Computed values

## baddeleyite-type niobium oxynitride
r²SCAN results
elastic constant (C44): 94.3 GPa
elastic constant (C55): 102 GPa
elastic constant (C66): 156 GPa
elastic constant (C15): 51.1 GPa
elastic constant (C25): -4.1 GPa
elastic constant (C35): -27.8 GPa

## YAu4Ga2Al (R-3m)
r²SCAN results
width of hyperbolic range: 0.00 eV
mean interband ε2 from 800 to 2500 nm: 52

## Y4Mg2C (Cmmm)
r²SCAN results
elastic constant (C11): 112 GPa
elastic constant (C12): 33.9 GPa
elastic constant (C13): 33.2 GPa
elastic constant (C22): 83.0 GPa
elastic constant (C23): 36.9 GPa
elastic constant (C33): 105 GPa

## AgAuIn (I4mm)
r²SCAN results
reflectance (450 nm): 68 %
reflectance (550 nm): 68 %
reflectance (633 nm): 77 %
reflectance (650 nm): 79 %

## Zn2CrO4 (Imma)
r2SCAN+U results
states at the Fermi level per eV per atom of its element (Zn 3d): 0.038
states at the Fermi level per eV per atom of its element (Cr 3d): 0.55
states at the Fermi level per eV per atom of its element (O 2p): 0.12

## Rb8Au5Cl (I-4)
r²SCAN results
states at the Fermi level per eV per atom of its element (Au 5d): 0.011
states at the Fermi level per eV per atom of its element (Cl 3p): 0.082

## Hf2PtAu6 (C2/m)
r²SCAN results
unscreened plasma energy of free electrons: 3.65 eV
least unscreened plasma energy over polarisations: 3.06 eV
lowest plasmon: 11.90 eV
sunlight absorbed by an opaque piece: 46 %
daylight through a 10 nm film: 23 %
width of hyperbolic range: 0.00 eV

## Sr5Ag (P4/mmm)
r²SCAN results
nearest neighbours (Sr–Ag): 3.42 Å
nearest neighbours (Sr–Sr): 3.72 Å

## SrCuSn6 (P4/mmm)
r²SCAN results
calculated band gap with spin-orbit coupling: 0.00 eV

## CaMgPtGa2 (Imm2)
r²SCAN results
states at the Fermi level: 0.51 per eV per atom

## Sc3CoRu2Sn3 (P-62m)
r²SCAN results
volume: 18 Å³ per atom

## Sr(HF2)F (P21/c)
HSE results
calculated least direct gap: 8.93 eV
calculated band gap with spin-orbit coupling: 8.92 eV